Calculated properties

Compound; Symmetry; Method; Frequency ω of the strongest infrared-active mode [cm⁻¹]; Integrated intensity of the strongest infrared absorption band [km/mol]; Total infrared absorption intensity [km/mol]; ω_LO,max [cm⁻¹]
YCu3S3; R-3; r2SCAN meta-GGA; 225; 900; 2156; 328
Fe(C3H6O)2(SCN)2; P-1; r²SCAN+rVV10 and HSE06; 2125; 1896; 5235; 3174
ZnNiGaO4; C2/c; r²SCAN+U and HSE06; 382; 718; 3512; 688
CsBrF; I4/mmm; r²SCAN+rVV10 and r²SCAN; 139; 418; 578; 287
Y2Ag2Te3Se; Cm; r²SCAN+rVV10 and r²SCAN; 141; 464; 2135; 214
ammonium metaarsenite (NH4AsO2); P21/c; r²SCAN+rVV10 and r²SCAN; 2859; 2433; 9778; 3230
LiBiF4; I41/a; r2SCAN meta-GGA; 194; 735; 2260; 551
Ag2SiF8; C2/m; r²SCAN and HSE06; 624; 1190; 4027; 828
Mg2SeS; P3m1; r2SCAN meta-GGA; 315; 622; 1357; 396
VBO4; I-4; r2SCAN meta-GGA; 794; 5526; 10618; 1129
Ba5TeS4; C2/m; r²SCAN+rVV10 and r²SCAN; 150; 811; 3333; 242
hafnium titanate (HfTiO4); P-1; r2SCAN meta-GGA; 481; 1409; 8433; 831